First-principles data

r2SCAN+U predicts that Na2VSO4F3 [P-1, #2] has a stiffness coefficient c24 of 10.7 GPa, a stiffness coefficient c25 of -7.5 GPa, a stiffness coefficient c26 of 11.3 GPa, a stiffness coefficient c34 of -2.5 GPa, a stiffness coefficient c35 of -1.0 GPa and a stiffness coefficient c36 of 3.4 GPa.